DFT results

Crystal; Symmetry; System; Theory; Remark; Result
alpha-quartz SiO2; P3_221, trigonal; pair made of interstitial Li and a Zr-for-Si substitution, charge 0, spin 1/2, about C2 symmetry, nucleus: Zr with 4 O at 1.95 to 2.08 Å, part of the defect and with the most spin; DD-PBE0 on HSE06 geometries; -; net spin on the atom (in its Voronoi cell) 0.721 electrons
OH-terminated m-HfO2(001) (7.6 bridging OH nm⁻²); -; "Zr atom (in C11H24N3Zr; bonded to 3 N and 2 C, and to 2 O of the surface) of reacted ZrCp(NMe2)3 (turned into C11H24N3Zr (with H from the slab, on Hf and O)), coverage 0.95 per nm²"; r2SCAN on r2SCAN+rVV10 geometries; other products may be lower; "Bader charge of Zr (ground state) 2.42 e; Bader charge of Zr (with the core hole, counting its charge) 2.30 e; adsorbate's gain of Bader electrons with the core hole (which overstates the charge transfer) 0.33"